DFT results

crystal	symmetry	functional	real part of the dielectric function at 633 nm	optical dielectric constant (imaginary part, 633 nm)
ThSb$_2$	P4/nmm	r2SCAN+rVV10	8.9	12
YRh2IrGa4	R-3m	DFT (r2SCAN)	2.1	16
W$_3$Mo$_3$Al$_2$	R32	DFT (r2SCAN)	6.7	31
HfGe	P6$_3$/mmc	DFT (r2SCAN)	4.0	18